[r2SCAN+SOC] AuAsO3 (space group C2/m), holes (remark: The undoped crystal's own electrons and holes change the coefficient by 10 μV/K or more up to 10²⁰ per cm³ at 300 K, up to 10²⁰ at 600 K and up to 10²¹ at 900 K, and the second set's often at heavier doping and lower temperature too. Those values, of which some even have their sign reversed, hang on the overlap, and on giving electrons and holes the same relaxation time. r2SCAN can close a real gap. HSE06 gives these bands a gap of 0.30 eV): Seebeck coefficient S at T = 600 K and doping concentration 1e+18 cm⁻³ = -9 μV K⁻¹, Seebeck coefficient S at T = 600 K and doping concentration 1e+19 cm⁻³ = -4 μV K⁻¹, Seebeck coefficient S at T = 600 K and doping concentration 1e+20 cm⁻³ = 41 μV K⁻¹, Seebeck coefficient S at T = 600 K and doping concentration 1e+21 cm⁻³ = 56 μV K⁻¹
[HSE06+SOC] Zr2ON2 (space group #1), holes in the valence band: Seebeck coefficient S at T = 600 K and doping concentration 1e+18 cm⁻³ = 676 μV K⁻¹, Seebeck coefficient S at T = 600 K and doping concentration 1e+19 cm⁻³ = 478 μV K⁻¹, Seebeck coefficient S at T = 600 K and doping concentration 1e+20 cm⁻³ = 282 μV K⁻¹, Seebeck coefficient S at T = 600 K and doping concentration 1e+21 cm⁻³ = 97 μV K⁻¹